Simulation summary

| formula | space group | system | method | remark | result | measured |
|---|---|---|---|---|---|---|
| As2SSe2 | C2/m | at 0.5 GPa | rMS-RPBEl | - | reflectance at 589 nm 47.68 %; refractive index at 589 nm 4.691; extinction coefficient at 589 nm 1.865; refractive index at 193 nm 1.170; extinction coefficient at 193 nm 2.093 | As2SSe2 (amorphous) at ambient pressure: refractive index 2.7 (at 1550 nm) |
| Cl4Cs2I2Sn | I4/mmm | - | r²SCAN | - | reflectance at 589 nm 11.68 %; refractive index at 589 nm 2.037; extinction coefficient at 589 nm 0.048; refractive index at 193 nm 2.065; extinction coefficient at 193 nm 1.043 | - |
| BaBiO3 | Pm-3m | - | LAK | - | reflectance at 589 nm 2.957 %; refractive index at 589 nm 1.379; extinction coefficient at 589 nm 0.157; refractive index at 193 nm 2.330; extinction coefficient at 193 nm 0.821 | - |
| AgGeZr | P4/nmm | - | r²SCAN | - | reflectance at 589 nm 47.23 %; refractive index at 589 nm 3.399; extinction coefficient at 589 nm 2.532; refractive index at 193 nm 1.695; extinction coefficient at 193 nm 2.386 | - |
| Fe2InTi2 | P4/mbm | - | r²SCAN | doubtful: two programs disagree under PBEsol | reflectance at 589 nm 57.07 %; extinction coefficient at 589 nm 3.496 | - |
| CuAu-ordered CuInS2 | P-4m2 | -1% uniaxial strain along [110] | PBEsol | - | reflectance at 589 nm 26.63 %; refractive index at 589 nm 2.858; extinction coefficient at 589 nm 0.835; refractive index at 193 nm 1.809; extinction coefficient at 193 nm 1.792 | unstrained CuInS2 (chalcopyrite, I-42d): refractive index 2.6 |
| L12 titanium trialuminide | Pm-3m | biaxially strained by -1.5% in the (001) plane | PBEsol | - | reflectance at 589 nm 50.95 %; refractive index at 589 nm 3.225; extinction coefficient at 589 nm 2.906; refractive index at 193 nm 0.811; extinction coefficient at 193 nm 3.165 | - |
| Al3Ir2 | I4/mmm | at the lattice parameters of Co2Al3 | r²SCAN | - | reflectance at 589 nm 37.92 %; refractive index at 589 nm 3.441; extinction coefficient at 589 nm 1.565; refractive index at 193 nm 2.538; extinction coefficient at 193 nm 1.744 | - |
| discandium carbide | P-3m1 | - | PBEsol | - | reflectance at 589 nm 35.97 %; refractive index at 589 nm 2.598; refractive index at 193 nm 1.625; extinction coefficient at 193 nm 2.011 | - |
| ε1-tricopper germanide | - | - | r²SCAN | - | reflectance at 589 nm 49.76 %; refractive index at 589 nm 2.804; extinction coefficient at 589 nm 2.803; refractive index at 193 nm 1.465; extinction coefficient at 193 nm 2.058 | - |
| Fe4MnNiPd2 | P4/mmm | - | PBEsol | - | reflectance at 589 nm 64.13 %; refractive index at 589 nm 2.993; refractive index at 193 nm 1.065 | - |
| Pd3Pt3Rh2 | C222 | - | MGGAC | - | reflectance at 589 nm 78.97 %; refractive index at 589 nm 2.035; extinction coefficient at 589 nm 5.431; refractive index at 193 nm 0.874; extinction coefficient at 193 nm 1.663 | - |
| GePdS | Pca21 | +1.5% biaxial strain parallel to (010), zero out-of-plane strain | optPBE-vdW | - | reflectance at 589 nm 56.89 %; refractive index at 589 nm 4.126; extinction coefficient at 589 nm 3.465; refractive index at 193 nm 1.456; extinction coefficient at 193 nm 1.453 | - |
| Ge2PbSi5 | Pmm2 | pressure: 8 GPa | r²SCAN | - | reflectance at 589 nm 40.43 %; refractive index at 193 nm 1.061; extinction coefficient at 193 nm 2.839 | - |
| ordered Au2Cd0.5Hg0.5Br4 | Amm2 | - | r²SCAN | - | reflectance at 589 nm 15.71 %; refractive index at 589 nm 2.313; extinction coefficient at 589 nm 0.016; refractive index at 193 nm 1.697; extinction coefficient at 193 nm 1.351 | - |
| Cd2HgSSe2 | P-3m1 | - | r2SCAN+rVV10 | - | reflectance at 589 nm 32.79 %; refractive index at 589 nm 3.592; extinction coefficient at 589 nm 0.539; refractive index at 193 nm 1.356; extinction coefficient at 193 nm 1.835 | - |